Within r2SCAN+rVV10, the reaction MoCl5 → MoCl4* + Cl* at a full inhibitor layer of butanethiol (bound by BuSH → C4H9S* + ½ H2; 6.5 per nm²) on clean (110) surface of NiAl (supercell area of 0.92 nm²) (remark: a surface atom is drawn up, over an unknown barrier; an unconfirmed saddle; the inhibitors move aside, over an unknown barrier) is found to have a d_TS(Mo–Cl), reacting atoms of 3.16 angstrom, a d_TS(Mo–Al), reacting atoms of 3.06 angstrom and a d_TS(Cl–Al), reacting atoms of 2.17 angstrom. Within r2SCAN+rVV10, the reaction MoO2Cl2 → MoO2Cl* + Cl* at a full inhibitor layer of (dimethylamino)trimethylsilane (bound by SiMe3(NMe2) → SiC5H14N* + ½ H2; 1.9 per nm²), less one molecule per cell, on clean Ir(111) (supercell area of 1.59 nm²) is found to have a d_TS(Mo–Cl), reacting atoms of 3.58 angstrom, a d_TS(Mo–Ir), reacting atoms of 2.44 angstrom and a d_TS(Cl–Ir), reacting atoms of 2.37 angstrom.